Ag$_2$ZnScF$_7$ in Imm2, #44
functional: r²SCAN
electron effective mass m*: 0.59 m_e

Na$_5$Y$_4$Si$_4$O$_{16}$F in I$\bar{4}$, #82
functional: r²SCAN
electron effective mass m*: 0.54 m_e

MoO$_3$ in Cmcm, #63
functional: r²SCAN
electron effective mass m*: 0.59 m_e

La$_3$AsTe$_6$ in Cmc2$_1$, #36
functional: r2SCAN+rVV10
electron effective mass m*: 0.78 m_e

Na3Ni2ScO6 in C2/m
functional: r2SCAN+U
electron effective mass m*: 3.60 m_e

TbHoCl$_3$ in C2/m, #12
functional: r2SCAN+rVV10
electron effective mass m*: 1.50 m_e

Cs2U2O7 in C2/m
functional: r²SCAN
electron effective mass m*: 3.60 m_e

SrLa2GeN4 in Cmcm
functional: r²SCAN
electron effective mass m*: 0.44 m_e

RhPO$_4$ in Imma, #74
functional: r²SCAN
electron effective mass m*: 1.10 m_e

MgCoSnO4 in Imma
functional: r2SCAN+U
electron effective mass m*: 0.34 m_e

Mo4O11 in P1
functional: r2SCAN+U
electron effective mass m*: 0.91 m_e

FrCaBr$_3$ in Pm$\bar{3}$m, #221
functional: r2SCAN+rVV10
electron effective mass m*: 0.32 m_e

Cu$_2$Mn$_3$Ti(PO$_4$)$_6$ in P1, #1
functional: r2SCAN+U
electron effective mass m*: 4.80 m_e

Ba$_2$Mg$_2$GeSi in P$\bar{6}$m2, #187
functional: r²SCAN
electron effective mass m*: 0.24 m_e

Ba2FeScO5 in Cmc21
functional: r2SCAN+U
electron effective mass m*: 24.00 m_e

Cs$_2$HgS$_2$ in Pbam, #55
functional: r2SCAN+rVV10
electron effective mass m*: 0.72 m_e